GGA-PBEsol run on C (space group Fd-3m), Y on C's site, charge -1 (remark: from a small supercell, whose images affect the defect strongly) finished: on-site force constant of Y (in any direction) = 33.3 eV/Å²